First-principles data

Q: What does r2SCAN on HSE06 geometries give for a defect pair of H in an interstitial position and an O vacancy defect in m-hafnium(IV) oxide (charge -2, spin 1/2, on the O site with 4 Hf at a mean 2.20 Å, about C1 symmetry, nucleus: Hf with 6 O at 2.06 to 2.26 Å, 3.38 Å from the atom with the most spin) (remark: hardly checked against measurements for such a metal; the orbital term is left out, and may be large; the isotropic part lacks core polarization)?
A: The isotropic hyperfine coupling constant of ¹⁷⁷Hf is 85.5 MHz and the ¹⁷⁷Hf anisotropic hyperfine parameter b (A∥ = a + 2b) is 6.26 MHz.